Calculated properties

Task: estimate the rev-vdW-DF2 result for OBO on the (111) surface of rhodium.
Answer: smallest bond length between O of the adsorbate and Rh of the surface 2.13 angstrom, smallest bond length between B of the adsorbate and Rh of the surface 2.46 angstrom and internal O-B bond length of the adsorbate 1.29 angstrom